DFT results

| compound | case | functional | remark | isotropic hyperfine interaction constant of the ¹⁷O nucleus [MHz] | ¹⁷O hyperfine principal value (smallest in magnitude) [MHz] | intermediate-magnitude principal value of the ¹⁷O hyperfine tensor [MHz] | principal value of A(¹⁷O) with the largest magnitude [MHz] |
|---|---|---|---|---|---|---|---|
| amorphous InGaZnO4 of low density (4.75 g/cm³) | O atom (neighbours Ga at 1.86 Å (which has 4 O), Ga at 1.87 Å (3 O), Ga at 1.94 Å (4 O); 3.0 Å from the defect) at an O vacancy holding two H (charge +1; as H2; the missing O was bonded to 1 Ga and 2 Zn; nearest metals Ga at 1.8 Å, Zn at 2.6 Å, Zn at 2.8 Å, In at 3.1 Å and Ga at 3.7 Å) | LAK on r²SCAN geometries | not checked against measurements; a learned potential made the glass; the structure isn't a minimum in HSE06; this form is never the stable one in HSE06 | -47.3 | -35.6 | -35.9 | -70.2 |